Simulation summary

With DFT (LDA), we obtain for ordered AlP0.25As0.75 [#160] an electron effective mass m* of 0.35 mₑ.
Calculations on defect chalcopyrite In2Te4Zn with DFT-PBEsol yield a ρ of 5.832 g/cm^3, a nearest-neighbor distance averaged over all atoms of 2.696 Å, a lattice parameter a of 6.104 Å, a cell parameter along the c axis of 12.31 Å and a mean bond length between the Zn site and its 4 nearest neighbours of 2.650 Å. In the lab, it shows a density of 5.83 g/cm³ (defect chalcopyrite) and a = 6.122, c = 12.24 Å (defect chalcopyrite, 298 K).
Calculations on B4FeNa6O10 [#2] with PBE+U yield a maximum local spin moment of 3.740 Bohr magnetons.
With rev-vdW-DF2, we obtain for GaGe2SbTe5 [#156] (at 2 GPa) a lattice parameter a of 4.145 Å, a cell parameter along the c axis of 16.39 Å, a ρ of 6.637 g/cm^3, a nearest-neighbor distance averaged over all atoms of 2.902 Å, a shortest Ge–neighbor distance in the first coordination shell of 2.910 Å and a largest Ge–ligand distance in the first coordination shell of 2.952 Å.
With DFT-r2SCAN, we obtain for Zn2HfSnO6 [R3] an electron effective mass m* of 0.32 mₑ.
With DFT-PBEsol, we obtain for MnFePtNi9 intermetallic [#99] a mean density of states in a window of roughly ±0.4 eV centred on E_F of 1.139 states/eV per atom, a DOS spin polarization near E_F of -34.51 % and a maximum local spin moment of 3.207 Bohr magnetons.
With MACE-MPA-0 (machine-learned potential), we obtain for Mn3SeTe2 [P-3m1] a lowest optical phonon frequency at Γ (imaginary shown as negative) of 60.06 cm⁻¹.
With EAM (force field), we obtain for Pt [Fm-3m] a bulk modulus B of 280 GPa. Experimentally, it has a bulk modulus of 278.3 GPa (300 K).
With DFT-PBE, we obtain for CdMnTe2 (cadmium manganese telluride) [#123] (remark: not the ground state) a mean density of states in a window of roughly ±0.2 eV centred on E_F of 0.297 states/eV per atom, a mean carrier speed at the Fermi energy of 5.624 10⁵ m/s, a DOS spin polarization near E_F of 49.06 %, a Voigt–Reuss–Hill shear modulus of 23.38 GPa, a Young's modulus E in the Hill approximation of 60.53 GPa and a maximum local spin moment of 4.420 Bohr magnetons.
With DFT-HSE06, we obtain for ScB2N3 [C2/m] (remark: doubtful: the step to a band edge, which was taken from another method's bands, may not hold here) a calculated band gap E_g of 0.00 eV.
Calculations on MgO (magnesium oxide) (+1% biaxial strain in the (001) plane) with DFT-PBEsol yield a hole eff. mass (directional harmonic avg.) of 0.836 mₑ, a strain energy E_s of 1.709 meV per atom and an average in-plane stress (tensile positive) of 3.143 GPa.
With LAK, we obtain for Sc3Al2InN6 (scandium aluminum indium nitride) [#1] (Cm order) a calculated band gap E_g of 1.86 eV.
Calculations on CuGaO2 (copper gallium oxide) [#156] with DFT-PBE yield a lattice parameter a of 3.236 Å, a cell parameter along the c axis of 5.499 Å, a ρ of 5.503 g/cm^3, a nearest-neighbor distance averaged over all atoms of 1.922 Å, a shortest O–neighbor distance in the first coordination shell of 1.844 Å and a largest O–ligand distance in the first coordination shell of 2.022 Å. Measurements on CuGaO2 (R-3m) find a density of 6.034 g/cm³ (X-ray).
Calculations on ordered Ge1.5Si1.5N4 [#6] (-0.75% biaxial strain in the (100) plane) with DFT-PBE yield a volume of 11.5 Å3/atom.
With vdW-DF2, we obtain for ordered Hf0.4Zr0.4Ti0.2N [#166] an enthalpy of formation of -1.88 eV atom⁻¹.
Calculations on Bi2Co4LiP [#123] with DFT-PBE (remark: doubtful) yield a maximum local spin moment of 0.019 Bohr magnetons.
With DFT (LDA), we obtain for Ba2CaTi3O9 (barium calcium titanium oxide) [#123] (+1.5% biaxial strain in the (001) plane, other dimensions held) a calculated lowest direct band-gap energy E_dir of 1.869 eV.
With SCAN, we obtain for ordered PtNiGe0.5Si1.5 [#6] (+1.6% biaxial strain in the (100) plane) a calculated band gap E_g of 0.00 eV.
With DFT-PBE, we obtain for LaNiSnH2 (lanthanum nickel tin hydride) [#194] (+1.5% uniaxial strain along [0001]) a volume of 15.1 Å3/atom.
With r2SCAN+rVV10, we obtain for BiBr2CuI2 [#10] (at 3 GPa) a calculated lowest direct band-gap energy E_dir of 0.661 eV.
With MACE-MPA-0 (machine-learned potential), we obtain for ordered In1.5Al0.5O3 [#146] a bulk modulus B of 165 GPa.
Calculations on ScInAlN3 [I4mm] with DFT-PBEsol yield a calculated lowest direct band-gap energy E_dir of 0.958 eV.
Calculations on FeO2Se2Ta [#10] (+0.75% uniaxial strain along [001]) with DFT-PBEsol yield a lattice parameter a of 5.614 Å, a unit-cell edge length b of 3.066 Å, a cell parameter along the c axis of 5.674 Å, a ρ of 7.530 g/cm^3, a nearest-neighbor distance averaged over all atoms of 2.168 Å and a shortest Fe–neighbor distance in the first coordination shell of 2.140 Å.
With PET-MAD-S 1.6+D3(BJ) (machine-learned potential), we obtain for ordered In0.4Al0.6N [#160] (+1% biaxial strain in the (0001) plane) a strain energy E_s of 3.153 meV per atom and an average in-plane stress (tensile positive) of 3.902 GPa.
Calculations on Zn2SiGeN4 [Pc] (+2% biaxial strain in the (001) plane, other dimensions held) with DFT-PBEsol yield an electron effective mass m* of 0.24 mₑ.
With LAK, we obtain for Si2CGe [P3m1] a volume of 15.8 Å3/atom.
Calculations on HgZn7SeTe7 [Pm] (+2% uniaxial strain along [001], other dimensions held) with DFT-r2SCAN yield a nearest-neighbor distance averaged over all atoms of 2.636 Å, a shortest Te–neighbor distance in the first coordination shell of 2.635 Å and a largest Te–ligand distance in the first coordination shell of 2.805 Å.
With DFT-PBE, we obtain for BaSrF2Cl2 [Imma] a volume of 22.3 Å3/atom.
Calculations on FeCo2Pd2 intermetallic [#139] with DFT-PBE yield a calculated band gap E_g of 0.00 eV.
Calculations on ordered Ga0.5Al0.5P [#156] with DFT-PBEsol yield a θ_D from elastic constants of 465.6 K.
With DFT-PBEsol, we obtain for Fe3Co2Pd [Cmmm] (on the lattice of Fe3Co2Ni) a mean density of states in a window of roughly ±0.2 eV centred on E_F of 1.020 states/eV per atom, a DOS spin polarization near E_F of -73.25 % and a maximum local spin moment of 2.788 Bohr magnetons.
With vdW-DF, we obtain for RbAu4Al6 intermetallic [#187] (on the lattice of RbAu4In6) a calculated band gap E_g of 0.00 eV.